First-principles data

When Fe$_6$TiGe (No. 123) is calculated with r2SCAN, the real dielectric function ε$_1$(633 nm) is -0.08 and the Im(ε) at 633 nm is 19.
When LaCoP (P63/mmc) is calculated with r2SCAN, the real dielectric function ε$_1$(633 nm) is -1.8 and the Im(ε) at 633 nm is 10.
We ran r2SCAN on Sn$_4$InS$_5$ (No. 87) and found that its real dielectric function ε$_1$(633 nm) is 13 and its Im(ε) at 633 nm is 20.
When Ti$_6$ON$_5$ (No. 12) is calculated with r2SCAN, the real dielectric function ε$_1$(633 nm) is -13 and the Im(ε) at 633 nm is 6.7.